Q: What does PBEsol on rescaled r2SCAN geometries give for the W-O pair (W on Ru's site and interstitial O) in Ru (P63/mmc) (96-site supercell) (remark: not checked against measurements; the interaction reaches far, so further shells and periodic images may matter)?
A: The E_b of the most stable configuration found (E_b > 0 for attraction) is 0.359 eV.

Q: What does RPBE on rescaled r2SCAN geometries give for the substitutional Mg-Mg pair on Cu sites in cubic copper (Fm-3m) (supercell size: 108 sites) (remark: the same calculation in r2SCAN missed its lab check on indium's pairs in Cu and Ag)?
A: The E_b of the most stable configuration found (E_b > 0 for attraction) is 0.027 eV.

Q: What does HSE06-D3(BJ) on r2SCAN+rVV10 geometries give for one Br atom on free-standing monolayer h-BN with a six-atom hole (one ring) whose 6 rim atoms each carry one H (remark: barely checked against measurements)?
A: The atomic binding energy at the strongest binding site (free-atom reference, exothermic positive) is 0.48 eV, the adsorption energy referenced to ½ Br2, at the deepest site is 0.67 eV and the deepest-site energy referenced to an adatom on the defect-free sheet is -0.06 eV.

Task: estimate the RPBE on rescaled r2SCAN geometries result for Cu on one Al site paired with S displaced from the center of a second, vacant Al site in cubic aluminium (Fm-3m) (supercell size: 108 sites) (remark: the same calculation in r2SCAN missed its lab check on indium's pairs in Cu and Ag; may include binding to the vacancy beside S; may not be converged with the k-mesh).
Answer: E_b of the most stable configuration found (E_b > 0 for attraction) 0.052 eV